Simulation summary

* HfSiO4 (space group I41/amd), F on O's site next to N on O's site, charge 0: DFT-r2SCAN Bader charge of O (one atom 5.0 Å from the defect's centre) -1.48 e, Bader charge of O (mean over 2 atoms 5.4 Å from the defect's centre) -1.48 e
* hydroxylated m-ZrO2(-111) at a bridging OH coverage of 4.5 nm⁻², surface O atom (bonded to 2 Zr, and to Si of the adsorbate; 0.1 Å below the adsorbate-free surface's top heavy atom) beside the adsorbed product of the step O-H* + SiH(NMe2)3 → O-SiH(NMe2)2* + HNMe2, adsorbed at a surface density of 0.75 × 10¹⁴ per cm²: r2SCAN on r2SCAN+rVV10 geometries (remark: the product may have lower forms) Bader charge of O (ground state) -1.54 e, Bader charge of O (with the core hole, counting its charge) -0.90 e
* non-crystalline Ta2O5 carrying 4.7 OH per nm² of surface, surface O atom (bonded to 2 Ta, and to Ti of the adsorbate; 1.7 Å below the adsorbate-free surface's top heavy atom; one of 2 alike) beside the adsorbed product of the step O-H* + TiCl4 → O-TiCl3* + HCl, adsorbed at a surface density of 0.79 × 10¹⁴ per cm²: r2SCAN on r2SCAN+rVV10 geometries (remark: one small patch, and a learned potential made the glass; the surface is metastable, as it has a lower form; the product may have lower forms) Bader charge of O (ground state) -1.22 e, Bader charge of O (with the core hole, counting its charge) -0.78 e, range of the initial-state O 1s shifts over the like atoms (highest less lowest) 0.24 eV
* rutile titania (space group #136), Tc_Ti, charge +3, atom: O with 1 Tc at 1.80 Å and 2 Ti at 2.14 Å, 1.8 Å from the defect: DFT-r2SCAN Bader charge of O (ground state) -0.97 e, change in the Bader charge of O (from the perfect crystal) 0.20 e
* hydroxylated monoclinic HfO2(001), with 7.6 bridging OH per nm², surface O atom (bonded to 2 Hf, and to Hf of the adsorbate; 0.1 Å below the adsorbate-free surface's top heavy atom; one of 2 alike) beside the adsorbed product of the step O-H* + O-Hf(C5H5)(NMe2)2* → (O)2Hf(C5H5)(NMe2)* + HNMe2 (earlier: HfCp(NMe2)3 binds at O-H and loses NMe2 as HNMe2), coverage 0.95 per nm²: r2SCAN on r2SCAN+rVV10 geometries (remark: the product may have lower forms) Bader charge of O (ground state) -1.27 e, Bader charge of O (with the core hole, counting its charge) -0.78 e, range of the initial-state O 1s shifts over the like atoms (highest less lowest) 0.13 eV
* (101)-oriented α-cristobalite SiO2 with a single-silanol surface concentration of 4.9 × 10¹⁴ cm⁻², surface O atom (bonded to H and Si, and to Ga of the adsorbate; donating an H bond to O; 0.1 Å below the adsorbate-free surface's top heavy atom) beside the adsorbed product of the step O-GaCl2* + Sb(SiMe3)3 → O-GaCl(Sb(SiMe3)2)* + SiMe3Cl (earlier: GaCl3 monomer binds at O-H and loses Cl as HCl), adsorbed at a surface density of 0.61 × 10¹⁴ per cm²: r2SCAN on r2SCAN+rVV10 geometries (remark: the product may have lower forms) Bader charge of O (ground state) -1.46 e
* bare zinc-blende ZnS(110), O atom (bonded to H and C, and to Zn of the surface; donating an H bond to S) of intact adsorbed EtOH, adsorbed at a surface density of 0.82 × 10¹⁴ per cm²: r2SCAN on r2SCAN+rVV10 geometries Bader charge of O (ground state) -1.23 e, Bader charge of O (with the core hole, counting its charge) -0.79 e, adsorbate's gain of Bader electrons with the core hole (which overstates the charge transfer) 0.19
* zirconium orthosilicate (space group #141), P_Si, charge -1, atom: O with 1 P at 1.56 Å and 2 Zr at 2.22 to 2.26 Å, 1.6 Å from the defect: DFT-r2SCAN Bader charge of O (ground state) -1.47 e, change in the Bader charge of O (from the perfect crystal) 0.01 e
* ordered Hf0.5Zr0.5O2 (space group #7), Y_Hf–Y_Zr pair, polar orthorhombic, layer-by-layer Hf/Zr ordering on (001), defect charge 0: DFT-r2SCAN Bader charge of O (one atom 3.1 Å from the defect's centre) -1.34 e, Bader charge of O (mean over 2 atoms 3.5 Å from the defect's centre) -1.33 e, Bader charge of O (one atom 3.9 Å from the defect's centre) -1.33 e, Bader charge of O (one atom 4.0 Å from the defect's centre) -1.36 e, Bader charge of O (mean over 2 atoms 4.1 Å from the defect's centre) -1.33 e, Bader charge of O (one atom 4.7 Å from the defect's centre) -0.75 e
* amorphous HfO2/amorphous SiO2 stack sandwiched between TiN(001) electrodes with 1.7 additional oxygen atoms/nm², O atom (bonded to 3 Hf at 2.10 to 2.13 Å; 2.7 Å from the defect's centre; 4.3 Å into the amorphous HfO2 from the electrode's outer plane) at F on O's site (2.1 Å into the amorphous HfO2 from the electrode's outer plane) in a stack: DFT-r2SCAN (remark: one small model of the interface; the stack has a lower, rebuilt form) Bader charge of O (ground state) -1.34 e
* magnesia, B_Mg–F_O pair, q = +2: DFT-r2SCAN Bader charge of O (mean over 2 atoms 1.8 Å from the defect's centre) -1.66 e, Bader charge of Mg (mean over 2 atoms 2.3 Å from the defect's centre) 1.67 e, Bader charge of O (one atom 2.6 Å from the defect's centre) -1.66 e, Bader charge of Mg (mean over 2 atoms 2.7 Å from the defect's centre) 1.67 e, Bader charge of Mg (one atom 2.9 Å from the defect's centre) 1.66 e, Bader charge of Mg (one atom 3.5 Å from the defect's centre) 1.67 e
* alpha-aluminum oxide (space group #167), C_Al–Ge_Al pair, q = 0: DFT-r2SCAN Bader charge of O (mean over 2 atoms 5.7 Å from the defect's centre) -1.67 e
* bixbyite yttria, Ge_Y–Zr_Y pair, defect charge -2, 6-fold Y site (Y–O 2.25–2.33 Å) and 6-fold Y site (Y–O 2.28 Å): DFT-r2SCAN Bader charge of O (one atom 1.5 Å from the defect's centre) -1.36 e, Bader charge of O (one atom 1.9 Å from the defect's centre) -1.41 e, Bader charge of O (mean over 3 atoms 2.9 Å from the defect's centre) -1.44 e, Bader charge of Y (mean over 2 atoms 2.9 Å from the defect's centre) 2.21 e, Bader charge of Y (one atom 3.2 Å from the defect's centre) 2.15 e, Bader charge of O (one atom 3.4 Å from the defect's centre) -1.44 e
* pristine platinum (111) substrate, O atom (in C5MoO5; bonded to C and Mo) of reacted Mo(CO)6 (split into C5MoO5 (on Pt) and CO (on Pt)), adsorbed at a surface density of 0.94 × 10¹⁴ per cm²: r2SCAN on r2SCAN+rVV10 geometries (remark: other products may be lower) Bader charge of O (ground state) -1.15 e, Bader charge of O (with the core hole, counting its charge) -0.74 e, adsorbate's gain of Bader electrons with the core hole (which overstates the charge transfer) 0.96
* β-Si3N4(0001) surface with 6.0 NH2 and 6.0 NH groups per nm², O atom (in a molecule with no bond to the surface; bonded to C and Hf; O-C 1.42 Å, O-Hf 1.91 Å) of intact adsorbed Hf(OtBu)4, adsorbed at a surface density of 0.67 × 10¹⁴ per cm²: r2SCAN on r2SCAN+rVV10 geometries Bader charge of O (ground state) -1.23 e, Bader charge of O (with the core hole, counting its charge) -0.71 e, adsorbate's gain of Bader electrons with the core hole (which overstates the charge transfer) 0.05
* hydroxylated (010) surface of β-Ga2O3 with OH densities of 5.8 nm⁻² (terminal) and 5.8 nm⁻² (bridging), O atom (in CHO2; bonded to C, and to Ga of the surface; accepting an H bond from O) of reacted HCOOH (split into CHO2 (on Ga) and H (on O)), adsorbed at a surface density of 0.73 × 10¹⁴ per cm²: r2SCAN on r2SCAN+rVV10 geometries (remark: other products may be lower) Bader charge of O (ground state) -1.26 e, Bader charge of O (with the core hole, counting its charge) -0.74 e, adsorbate's gain of Bader electrons with the core hole (which overstates the charge transfer) 0.22
* hexagonal lanthana (space group #164), Al_La–Si_La pair, charge -1, atom: O with 1 Si at 1.72 Å and 3 La at 2.54 to 2.80 Å, 1.7 Å from the defect: DFT-r2SCAN Bader charge of O (ground state) -1.56 e, change in the Bader charge of O (from the perfect crystal) -0.20 e
* Si(111), with one OH on each top Si atom, O atom (in Cl2MoO2; bonded to Mo; accepting an H bond from O) of reacted MoO2Cl2 (split into Cl2MoO (on O) and O (on Si)), coverage 0.87 per nm²: r2SCAN on r2SCAN+rVV10 geometries (remark: an idealized termination; other products may be lower; less sure, as electrons probably drifted into a level that the hole pulls down) Bader charge of O (with the core hole, counting its charge) -0.56 e, adsorbate's gain of Bader electrons with the core hole (which overstates the charge transfer) 0.31
* rhombohedral LAO (space group #167), Hf_Al–v_La pair, q = -2: DFT-r2SCAN Bader charge of O (one atom 1.7 Å from the defect's centre) -1.43 e, Bader charge of O (one atom 1.8 Å from the defect's centre) -1.44 e, Bader charge of O (one atom 2.0 Å from the defect's centre) -1.44 e, Bader charge of O (one atom 3.1 Å from the defect's centre) -1.56 e, Bader charge of O (mean over 2 atoms 3.2 Å from the defect's centre, the lower in value of 2 sorts there) -1.55 e, Bader charge of O (one atom 3.2 Å from the defect's centre, the higher in value of 2 sorts there) -1.47 e
* AlN(10-10) with one OH on each surface Al atom and one H on each surface N atom, surface O atom (bonded to 2 H and Al; donating 2 H bonds to O; level with the adsorbate-free surface's top heavy atom) beside reacted WF6 (turned into F6OW (with O from the slab, on Al)), adsorbed at a surface density of 1.08 × 10¹⁴ per cm²: r2SCAN on r2SCAN+rVV10 geometries (remark: the surface is metastable, as it has a lower form; other products may be lower) Bader charge of O (ground state) -1.46 e, Bader charge of O (with the core hole, counting its charge) -0.89 e
* OH-terminated 4H-SiC(0001) (one OH per surface Si atom), O atom (bonded to C and Al; accepting 2 H bonds from O) of intact adsorbed AlMe2(OiPr), adsorbed at a surface density of 1.02 × 10¹⁴ per cm²: r2SCAN on r2SCAN+rVV10 geometries (remark: an idealized termination) Bader charge of O (ground state) -1.35 e, Bader charge of O (with the core hole, counting its charge) -0.79 e, adsorbate's gain of Bader electrons with the core hole (which overstates the charge transfer) 0.14
* α-stannous oxide (space group #129), Y_Sn–v_Sn pair, q = -1: DFT-r2SCAN Bader charge of O (mean over 2 atoms 3.4 Å from the defect's centre) -1.33 e, Bader charge of O (one atom 3.6 Å from the defect's centre) -1.29 e, Bader charge of O (one atom 3.7 Å from the defect's centre) -1.35 e, Bader charge of Sn (one atom 3.8 Å from the defect's centre) 1.30 e, Bader charge of Sn (one atom 3.9 Å from the defect's centre) 1.24 e, Bader charge of O (one atom 4.2 Å from the defect's centre, the lower in value of 2 sorts there) -1.35 e
* hydroxylated (0001) surface of wurtzite ZnO with 5.6 bridging OH groups per nm², O atom (in C2H7O3Sn; bonded to C and Sn, and to Zn of the surface) of the adsorbed product of the step O-Sn(OMe)3* + H2O → O-Sn(OH)(OMe)2* + MeOH (earlier: Sn(OMe)4 monomer binds at O-H and loses OMe as MeOH), adsorbed at a surface density of 0.92 × 10¹⁴ per cm²: r2SCAN on r2SCAN+rVV10 geometries (remark: the slab has an unscreened polarization field; the product may have lower forms) Bader charge of O (ground state) -1.22 e, Bader charge of O (with the core hole, counting its charge) -0.73 e, adsorbate's gain of Bader electrons with the core hole (which overstates the charge transfer) 0.26
* amorphous HfO2 MIM capacitor with Pt(111) electrodes, added O atom (bonded to 4 Pt at 2.00 to 2.07 Å; 2.9 Å into the electrode from the electrode's outer plane) at interstitial O (2.9 Å into the electrode from the electrode's outer plane) in a stack: DFT-r2SCAN (remark: one small model of the interface; the stack has a lower, rebuilt form; includes a wider rearrangement of the stack) Bader charge of O (ground state) -0.81 e
* amorphous SiO2 sandwiched between TiN(001) electrodes with 1.7 additional O atoms/nm², O atom (bonded to 2 Si at 1.57 to 1.59 Å with an angle of 154°; 2.5 Å from the defect's centre; 3.4 Å into the amorphous SiO2 from the electrode's outer plane) at interstitial O (1.8 Å into the amorphous SiO2 from the electrode's outer plane) in a stack: DFT-r2SCAN (remark: one small model of the interface) Bader charge of O (ground state) -1.69 e, gain of electrons on the atom with a core hole (in the bands within about 1 eV of the Fermi level) 0.00
* bare, unpassivated (100) TiN, O atom (in CO; bonded to C) of the adsorbed product of the step CoCp(CO)2 → Co(C5H5)(CO)* + CO*, adsorbed at a surface density of 0.86 × 10¹⁴ per cm²: r2SCAN on r2SCAN+rVV10 geometries (remark: the product may have lower forms) Bader charge of O (ground state) -1.15 e, Bader charge of O (with the core hole, counting its charge) -0.75 e, adsorbate's gain of Bader electrons with the core hole (which overstates the charge transfer) 1.03
* Si2N2O (space group Cmc21), C on N's site next to a vacancy of N, charge +2: DFT-r2SCAN Bader charge of O (one atom 2.9 Å from the defect's centre) -1.62 e, Bader charge of O (one atom 3.3 Å from the defect's centre) -1.64 e, Bader charge of N (mean over 2 atoms 3.6 Å from the defect's centre) -2.29 e, Bader charge of Si (one atom 3.9 Å from the defect's centre) 3.07 e, Bader charge of O (one atom 4.0 Å from the defect's centre) -1.62 e, Bader charge of N (one atom 4.1 Å from the defect's centre) -2.30 e
* (2×2) phase of fcc-site O on Ir(111) at 1/4 ML coverage, O atom (bonded to C; O-C 1.14 Å; one of 4 alike) of intact adsorbed dicobalt hexacarbonyl tert-butylacetylene, adsorbed at a surface density of 0.98 × 10¹⁴ per cm²: r2SCAN on r2SCAN+rVV10 geometries (remark: at best metastable, as a reacted form is lower; a charge-transfer final state, so the main line may lie higher) Bader charge of O (with the core hole, counting its charge) -0.71 e, adsorbate's gain of Bader electrons with the core hole (which overstates the charge transfer) 0.87
* GaAs(110) with one OH on each surface Ga atom and one H on each surface As atom, surface O atom (bonded to Ga, and to Si of the adsorbate; level with the adsorbate-free surface's top heavy atom) beside the adsorbed product of the step O-H* + Si2Cl6 → O-Si(SiCl3)Cl2* + HCl (SiCl3 = trichlorosilyl), adsorbed at a surface density of 0.74 × 10¹⁴ per cm²: r2SCAN on r2SCAN+rVV10 geometries (remark: the surface is metastable, as it has a lower form; the product may have lower forms) Bader charge of O (ground state) -1.48 e, Bader charge of O (with the core hole, counting its charge) -0.87 e
* Ge(100)-(2×1), with one OH and one H on each dimer, and every OH on the same side of the row, surface O atom (bonded to H and Ge, and to Al of the adsorbate; level with the adsorbate-free surface's top heavy atom) beside the adsorbed product of the step O-H* + AlMe3 → O-AlMe2* + CH4, coverage 0.78 per nm²: r2SCAN on r2SCAN+rVV10 geometries (remark: the product may have lower forms) Bader charge of O (ground state) -1.37 e, Bader charge of O (with the core hole, counting its charge) -0.86 e
* W(110)/a-HfO2/W(110) MIM structure with 6.2 added oxygen atoms per nm², O atom (bonded to 4 Hf at 2.11 to 2.32 Å; 2.5 Å from the defect's centre; 3.5 Å into the amorphous HfO2 from the electrode's outer plane) at H on O's site (1.3 Å outside the electrode's outer plane) in a stack: DFT-r2SCAN (remark: one small model of the interface; the stack has a lower, rebuilt form) Bader charge of O (ground state) -1.35 e, gain of electrons on the atom with a core hole (in the bands within about 1 eV of the Fermi level) 0.00
* nickel monosilicide (space group #62), O_i, another low-energy site, O next to 3 Si, host Ni displaced off lattice sites, 1.17 Å from the nearest ideal Ni site: DFT-r2SCAN Bader charge of O -1.72 e, Bader volume of O 10.9 Å³